DFT results

compound, symmetry, case, method, result
CdSiN2, I-42d, "(110) surface, 16.9 Å film", DFT (PBEsol), surface energy γ 1.95 J m⁻²
Ag2 Be1 Ge1 S4, I-4, "Se-for-S substitution (Se_S), 5% Se", TPSSh, calculated width of the largest electronic gap close to EF 2.352 eV; calculated E_LUMO − E_HOMO 2.352 eV